Calculated properties

Bi1 Nd1 O3 [R3c, no. 161] was studied in r²SCAN, where its ρ equals 7.90 g cm⁻³ and its formation energy with respect to competing phases equals 90 meV atom⁻¹.
Ge3 Sb3 Sc10 [P-62m, no. 189] was studied in r²SCAN, where its ρ equals 4.99 g cm⁻³, its formation energy with respect to competing phases equals 30 meV atom⁻¹, its E<sub>coh</sub> per atom equals 4.64 eV atom⁻¹ and its total density of states (TDOS) at E<sub>F</sub> equals 0.71 per eV per atom.
Hf2O [P-31m] was studied in r²SCAN, where its ρ equals 13.60 g cm⁻³, its formation energy with respect to competing phases equals 24 meV atom⁻¹, its E<sub>coh</sub> per atom equals 7.15 eV atom⁻¹ and its total density of states (TDOS) at E<sub>F</sub> equals 0.23 per eV per atom.
Within r²SCAN, O6 Pb2 Pt1 [Pnnm, no. 58] is found to have a ρ of 10.10 g cm⁻³, a formation energy with respect to competing phases of 36 meV atom⁻¹ and an E<sub>coh</sub> per atom of 4.01 eV atom⁻¹.
Within r²SCAN, Bi12 O20 Ru1 [I23, no. 197] is found to have a ρ of 9.08 g cm⁻³, a formation energy with respect to competing phases of 41 meV atom⁻¹ and an E<sub>coh</sub> per atom of 3.98 eV atom⁻¹.
B4 Sc1 Ti1 [P6/mmm, no. 191] was studied in r²SCAN, where its ρ equals 4.07 g cm⁻³, its formation energy with respect to competing phases equals 2 meV atom⁻¹, its E<sub>coh</sub> per atom equals 6.57 eV atom⁻¹ and its total density of states (TDOS) at E<sub>F</sub> equals 0.24 per eV per atom.
BaAs [P-62m] was studied in r²SCAN, where its ρ equals 4.84 g cm⁻³, its formation energy with respect to competing phases equals -11 meV atom⁻¹ and its E<sub>coh</sub> per atom equals 3.75 eV atom⁻¹.
Within r2SCAN+rVV10, Cd1 Cu2 Se2 Si1 Te2 [C2, no. 5] is found to have a ρ of 5.72 g cm⁻³, a formation energy with respect to competing phases of 24 meV atom⁻¹ and an E<sub>coh</sub> per atom of 3.42 eV atom⁻¹.
B1 Nb2 Ru6 [Fm-3m, no. 225] was studied in r²SCAN, where its ρ equals 10.81 g cm⁻³, its formation energy with respect to competing phases equals 6 meV atom⁻¹, its E<sub>coh</sub> per atom equals 6.64 eV atom⁻¹ and its total density of states (TDOS) at E<sub>F</sub> equals 0.67 per eV per atom.
InGa7N8 [Cm] was studied in r²SCAN, where its ρ equals 6.23 g cm⁻³, its formation energy with respect to competing phases equals 29 meV atom⁻¹ and its E<sub>coh</sub> per atom equals 4.32 eV atom⁻¹.
Experimentally, Zn4Si2O7(OH)2·H2O (Imm2) has a density of 3.5 g/cm³ (hemimorphite, specific gravity of mineral). hemimorphite (Zn<sub>4</sub>Si<sub>2</sub>O<sub>7</sub>(OH)<sub>2</sub>·H<sub>2</sub>O) was studied in r2SCAN+rVV10, where its ρ equals 3.52 g cm⁻³, its formation energy with respect to competing phases equals 18 meV atom⁻¹ and its E<sub>coh</sub> per atom equals 4.59 eV atom⁻¹.
In experiments on Cu2 S4 Si1 Zn1 (orthorhombic, Pmn21), the density is 3.964 g/cm³ (calculated from X-ray cell). Cu2 S4 Si1 Zn1 [Pc, no. 7] was studied in r²SCAN, where its ρ equals 4.04 g cm⁻³, its formation energy with respect to competing phases equals -17 meV atom⁻¹ and its E<sub>coh</sub> per atom equals 3.90 eV atom⁻¹.